| Formula | System | Theory | Remark | Quadrupole coupling C_Q of ¹⁷O [MHz] |
|---|---|---|---|---|
| a-InZnO (In:Zn = 1:5) | O atom (bonded to 1 In and 3 Zn; 2.86 Å from the defect) at interstitial H (charge -1; as a hydroxyl; nearest metals Zn at 2.3 Å, Zn at 2.3 Å, Zn at 2.5 Å, Zn at 2.5 Å and In at 2.6 Å) | LAK on r2SCAN geometries | such values missed their lab check; a learned potential made the glass; it may ionize in a larger cell; metals trap two of the electrons, and in HSE06 such forms are almost never as stable as charge +1 | 2.52 |